DFT results

crystal & space group & system & functional & remark & result \\
\hline
Si at the Σ9 (114)[1-10] symmetric tilt grain boundary in fcc Cu & - & substituting for Cu, 3.69 solute atoms per nm² & r2SCAN + Landauer transport & this method missed its lab check on pure metals' clean boundaries; a lower structure may exist; may not be converged & solute-induced increase in specific grain boundary resistance 0.17 fΩ m²; specific resistance (resistance × area) 0.288 fΩ m²; mean electron reflectivity 24.6 %; G/A (Landauer) 0.8542 ×10¹⁵ S/m² \\
amorphous In2O3 (a-In2O3) & - & O atom (bonded to 4 In at 2.12 to 2.35 Å), quenched structure 7, no defects & r2SCAN with semicore states & such values missed their lab check; a learned potential made the glass & ¹⁷O quadrupole coupling C_Q (eQV_zz/h) 1.10 MHz \\
Mo(110)(2×1)-O at half-monolayer coverage, threefold-hollow sites & - & one impact of a neutral 35 eV Ar atom, 0° incidence, aimed 0.1 Å from the midpoint of the widest opening between the uppermost atoms, line of flight 1.57 Å from a Mo atom lying 0.1 Å beneath the top and 1.60 Å from another Mo atom lying 0.1 Å beneath the top, T_slab = 0 K, depths below the topmost host atom (negative above) & r2SCAN molecular dynamics & one trajectory, not a mean & net potential-energy increase ΔE_p after 200.4 fs 10.02 eV; net potential-energy increase ΔE_p after 368.4 fs 14.14 eV \\
substrate-free TiO2 film (tetragonal rutile, P42/mnm) with (110) orientation and 6 layers of cations & - & 2×1 cell, bare, 2 In on Ti sites and 1 O vacancy per 38 Å² cell, dopants in the outermost cation layer & PBEsol on r2SCAN+rVV10 geometries & not checked against measurements & solution energy (taking up bixbyite In2O3 and giving off rutile TiO2) 0.845 eV per In; change in vacuum-level offset upon doping (face nearer the dopants minus far face) -0.43 eV \\
monoclinic HfO2 & P21/c & Sr on Hf's site next to a vacancy of O, on the O site with 3 Hf neighbours at a mean 2.08 Å, net spin 0 μB at charge +2 and 1 μB at charge +1, in a metastable form at charge +1 & HISS & one charge is never the lowest (negative U); such values missed their lab check & full width at half maximum of the emission band at 0 K for electron capture at charge +2 0.51 eV \\
an O vacancy with added F near the interface of amorphous Al2O3 on amorphous SiO2 & - & 1.7 Å into the amorphous SiO2 from interface 1 & DFT (r2SCAN) & one site in one model; a metastable level in HSE06; includes a wider rearrangement of the stack; the same calculation in HSE06 missed its lab check & E_t − E_v (0/-1), a-Al2O3 2.52 eV \\
ordered In0.25Al0.75As & No. 215 & P_As center, alloy with ordered site occupancies, growth conditions best suited to forming the defect, μ_P − μ_P(elemental) = -0.24 eV, μ_As − μ_As(elemental) = 0 eV & r2SCAN with HSE06 band edges & not checked against measurements & E_f(q = 0, E_F = E_VBM) 0.11 eV; defect formation energy with E_F halfway between the VBM and CBM 0.11 eV \\
NbAs & No. 109 & freestanding 1.13 nm thick membrane with (112) surface orientation, made, 10 atomic planes, asymmetric terminations, Nb-terminated upper surface with an ordered array of 3.2 N adatoms per nm², 300 K, current parallel to [11-1] & PBEsol on rescaled r2SCAN geometries & not checked against measurements; functionals differ widely on its moments & width-normalized ballistic conductance at ΔE_F = -0.2 eV 2.16 G₀/nm; width-normalized ballistic conductance at ΔE_F = -0.1 eV 2.37 G₀/nm; width-normalized ballistic conductance at ΔE_F = +0.1 eV 2.99 G₀/nm; width-normalized ballistic conductance at ΔE_F = +0.2 eV 2.93 G₀/nm \\